{"formula": "(0001) slab in vacuum with 6 cation layers cleaved from bulk wurtzite ZnO (space group P6_3mc)", "case": "bare, faces named by its polarization as cut", "xc": "HSE06 on r2SCAN+rVV10 geometries", "remark": "not checked against measurements; the film left that phase as it relaxed, and what it became depends on the search; the k-mesh can miss a band edge", "ionisation energy (polarization's positive face) [eV]": 6.11, "ionisation energy (polarization's negative face) [eV]": 6.11, "electron affinity (polarization's positive face) [eV]": 3.18, "electron affinity (polarization's negative face) [eV]": 3.17, "calculated band gap (counting any surface states) [eV]": 2.94}
{"formula": "free-standing (010) slab of polar orthorhombic (Pca21) Hf0.5Zr0.5O2 with 3 cation layers", "case": "polar axis c, Hf and Zr in alternate planes, bare", "xc": "HSE06 on r2SCAN+rVV10 geometries", "remark": "not checked against measurements; it may have no barrier to the lower form; only metastable; the k-mesh can miss a band edge", "ionisation energy (face with the higher vacuum level) [eV]": 8.03, "ionisation energy (face with the lower vacuum level) [eV]": 7.92, "electron affinity (face with the higher vacuum level) [eV]": 3.31, "electron affinity (face with the lower vacuum level) [eV]": 3.20, "calculated band gap (counting any surface states) [eV]": 4.72}
{"formula": "isolated slab with 8 metal-atom layers built from bulk P42/nmc HfO2 in the (110) orientation", "case": "indexed on a 3.6 × 3.6 × 5.2 Å cell, with 2 × (O replaced by 2 F) on each face per 26 Å² cell", "xc": "one-shot HSE06 on r2SCAN+rVV10 orbitals and geometries", "remark": "this method missed its lab check; it may have no barrier to the lower form; only metastable; the k-mesh can miss a band edge", "ionisation energy (from the bulk band edge, face with the higher vacuum level) [eV]": 8.90, "ionisation energy (from the bulk band edge, face with the lower vacuum level) [eV]": 8.87}
{"formula": "unsupported 8-cation-layer ZrO2 (110) slab cleaved from the monoclinic P21/c phase", "case": "with 1 HCl taken up on each face per 39 Å² cell", "xc": "one-shot HSE06 on r2SCAN+rVV10 orbitals and geometries", "remark": "this method missed its lab check; sensitive to the arrangement of H; the k-mesh can miss a band edge", "ionisation energy (from the bulk band edge, mean of both faces) [eV]": 8.87}
{"formula": "(10-10) slab in vacuum with 6 cation layers cleaved from bulk wurtzite GaN (space group P6_3mc)", "case": "2×1 cell, with 3 H2O taken up on each face per 33 Å² cell", "xc": "r2SCAN+rVV10", "remark": "not checked against measurements; some molecules are loosely bound and turn easily; sensitive to the arrangement of H; the k-mesh can miss a band edge", "ionisation energy (mean of both faces) [eV]": 6.41, "electron affinity (mean of both faces) [eV]": 3.82, "calculated band gap (counting any surface states) [eV]": 2.59}
{"formula": "unsupported (100) thin film of I41/amd anatase TiO2 with a thickness of 8 metal-atom layers", "case": "2×1 cell, with 4 × (O replaced by 2 F) on each face per 72 Å² cell", "xc": "r2SCAN+rVV10", "remark": "not checked against measurements; the k-mesh can miss a band edge", "ionisation energy (mean of both faces) [eV]": 9.70, "electron affinity (mean of both faces) [eV]": 6.97, "calculated band gap (counting any surface states) [eV]": 2.73}
{"formula": "freestanding 6-cation-layer (001) slab cleaved from bulk C2/m β-Ga2O3", "case": "indexed on a 12.2 × 3.0 × 5.8 Å cell, 2×1 cell, with 2 HF taken up on each face per 37 Å² cell", "xc": "one-shot HSE06 on r2SCAN+rVV10 orbitals and geometries", "remark": "not checked against measurements; sensitive to the arrangement of H; the k-mesh can miss a band edge", "ionisation energy (mean of both faces) [eV]": 9.45, "electron affinity (mean of both faces) [eV]": 5.00, "calculated band gap (counting any surface states) [eV]": 4.45}